YSc2AlN4 in R-3m, +0.8% biaxial strain in the (10-10) plane by DFT-HSE06 => calculated energy band gap 1.18 eV
Pt5AlSn in P4/mmm by optB88-vdW => calculated energy band gap 0.00 eV
CoPt5 in P-62m by HSE03 => calculated energy band gap 0.00 eV
MgCu3B in Amm2 by HISS => calculated energy band gap 0.00 eV
CsGaF4 in P4/mmm by DD-RSH-CAM => calculated energy band gap 11.75 eV
Ru3Pt in Pm-3m by DFT-HSE06 => calculated energy band gap 0.00 eV
HfSc3Ni2 in Fmm2 by DFT-HSE06 => calculated energy band gap 0.00 eV
Cu2Hg2Ga2TeS5 in P1, on the lattice of Cu2Hg2In2TeS5 by DFT-HSE06 => calculated energy band gap 0.35 eV
Zn4Si3GeN8 in P1, at 3 GPa by DFT-HSE06 => calculated energy band gap 4.68 eV
ZrAuCuZn in F-43m by HSEsol => calculated energy band gap 0.00 eV
Mg3BN3 (magnesium boron nitride) in P4/mmm, +1% uniaxial strain along [001] by DFT-HSE06 => calculated energy band gap 1.37 eV
Mg2TeSe in P4/nmm, 2 + 2 superlattice by GLLB-SC => calculated energy band gap 2.58 eV
NaLiIn2Se4 in I-4, on the lattice of NaLiGa2Se4 by DD-RSH-CAM => calculated energy band gap 3.25 eV
RbNaAg2Te2 in P-3m1 by B1WC => calculated energy band gap 1.38 eV
VPd in P4/nmm by MS-PBEl => calculated energy band gap 0.00 eV
HgZnTe2 in R3m by M06-SX => calculated energy band gap 0.94 eV
Mg2AuGaSe4 in I-42m by DFT-HSE06 => calculated energy band gap 1.84 eV
Rh3In4 in R-3m by rev-vdW-DF2 => calculated energy band gap 0.00 eV
ScGaAl2N4 in Pm, at 8 GPa by DFT-HSE06 => calculated energy band gap 4.57 eV
ZrPtS2Se2 in Pm by DFT (LDA) => calculated energy band gap 0.51 eV
ScZrAg4 in P4/mmm by DFT-HSE06 => calculated energy band gap 0.00 eV
BaSrMgB2S6 in Cm, +2% biaxial strain in the (100) plane by r²SCANh => calculated energy band gap 2.69 eV
Mo2Pt3Ag3 in Amm2 by BLYP => calculated energy band gap 0.00 eV
Sr3Lu2Ag2O5Se2 in I4/mmm by DFT-HSE06 => calculated energy band gap 2.19 eV
ScAgS2 in P-3m1, on the lattice of ScAgSe2 by DFT (LDA) => calculated energy band gap 0.96 eV
Pb2HgSeS2 in C2/c by CAM-B3LYP => calculated energy band gap 2.82 eV
InGa4As2P3 in R3m by DD-r²SCANH => calculated energy band gap 1.64 eV
Sr2SnO3Se in Ama2 by DFT-HSE06 => calculated energy band gap 3.23 eV
B3As2Sb in P3m1, -0.75% biaxial strain in the (10-10) plane by evGW0@r²SCAN => calculated energy band gap 1.24 eV
MoW2H3 in Cmcm by DFT-HSE06 => calculated energy band gap 0.00 eV
ScNaF4 in P4/mmm by DD-PBE0 => calculated energy band gap 10.92 eV
HfGeS in P4/nmm by HSEsol+SOC => calculated energy band gap 0.00 eV